First-principles data

Compound & Symmetry & System & Method & Remark & E_vac − E_VBM [eV] \\
\hline
YNbN2S & P-6m2 & (11-20) surface plane, 7.3 Å thick layer & DFT-PBE & - & 5.55 \\
GeSb2SeTe3 & R3m & two-dimensional structure, 1 monolayer & DFT (LDA) & doubtful & 4.66 \\
tantalum(V) oxide & Pmmn & (010) surface plane, 19.7 Å thick layer & LAK & - & 5.92 \\
1T-HfS2 & P-3m1 & sheet, 2 layers & PBE0@PBE & - & 7.22 \\
arsenic(III) selenide & - & neutral V_Se (site 1 of 2) in a sheet, 30 atoms/cell & HSEsol & - & 5.81 \\
Zr2S2TeSe & - & two-dimensional structure & DFT (r2SCAN) & doubtful & 5.18 \\
bismuth triselenide & Pnma & (010) surface plane, 4.1 Å thick layer & HSE06@PBE & - & 6.01 \\
zirconium germanate & I-4m2 & (100) surface plane, 5.7 Å thick layer & DFT-PBEsol & - & 6.40 \\